First-principles data

Within r2SCAN+rVV10, KAg2YBr6 (space group R3) is found to have a mean Bader charge (K) of 0.85 e, a mean Bader charge (Ag) of 0.53 e, a mean Bader charge (Y) of 2.10 e and a mean Bader charge (Br) of -0.67 e. YSc4In5 (space group P4/mmm) was studied in DFT (r2SCAN), where its mean Bader charge (Y) equals 1.25 e, its mean Bader charge (Sc) equals 1.29 e and its mean Bader charge (In) equals -1.28 e. Within DFT (r2SCAN), yttrium digermanate (Y2Ge2O7) (space group P-1) is found to have a mean Bader charge (Y) of 2.31 e, a mean Bader charge (Ge) of 2.45 e and a mean Bader charge (O) of -1.36 e. Within DFT (r2SCAN), HfTi2Co4As4 (space group Pm) is found to have a mean Bader charge (Hf) of 1.69 e, a mean Bader charge (Ti) of 1.41 e, a mean Bader charge (Co) of -0.20 e and a mean Bader charge (As) of -0.93 e.